tetragonal Bi1 Ca2 Na2 Sb1 in P4mm, no. 99
functional: WC
calculated smallest direct gap: 1.001 eV

rhombohedral I6 In2 Na1 Y1 in R3, no. 146
functional: HSE
calculated band-gap energy: 3.49 eV